[rVV10] GaAlSeS in P3̄m1: heat of formation = -0.73 eV atom⁻¹
[r2SCAN] Ba₂In₂O₅ in P4/mmm, indium-site germanium, dopant: Ge, 12.5%: lattice parameter along the a axis = 4.198 Å, unit-cell edge length c = 8.266 Å, average of the 5 shortest interatomic distances from the doping site = 1.887 Å, change in average atomic volume = -1.660 %
[HSE06] PdTl₂BrCl₅ in I4mm: density ρ = 5.043 g/cm³, average distance from each atom to its closest neighbor = 2.603 Å, lattice parameter along the a axis = 7.114 Å, unit-cell edge length c = 10.05 Å, mean shortest distance from Cl to any other atom = 2.314 Å, mean shortest distance from Br to any other atom = 2.446 Å
[r2SCAN+SOC] ScHfPt₄Si₂ in Amm2: density of states N(E) averaged over approximately EF ± 0.4 eV = 0.299 states/eV per atom
[HSE06] Ag₂HgBr₄ in I4̄2m: calculated band gap Eg = 2.53 eV
[HSE06] MgTaZnSn in P1̄: density of states N(E) averaged over approximately EF ± 0.4 eV = 0.431 states/eV per atom
[r2SCAN+SOC] SrAg₈Ga₄ in C2/m, neutral silver monovacancy (10-fold site), vs. pure elements, 26 atoms/cell (remark: doubtful: it includes the strain energy of another functional's geometry): formation energy = 0.56 eV
[r2SCAN] CaCu2O3 in Pmmn, In substituting for Ca, 1 in 8: density of states N(E) averaged over approximately EF ± 0.4 eV = 0.313 states/eV per atom